{"formula": "4H-carborundum", "case": "tin atom occupying a carbon lattice site (Sn(C)), 4H, hex. C lattice site, uncharged", "xc": "r²SCAN + T-matrix", "remark": "not checked against measurements", "lowest resonant phonon-scattering frequency, sharp or broad, from the scattering phase shifts [THz]": 4.1}